At the PBEsol+D3(BJ) level, Li$_{2}$SOH$_{2}$ (space group #31) (remark: doubtful: it includes the strain energy of another functional's geometry) shows a formation energy per atom of -1.23 eV per atom.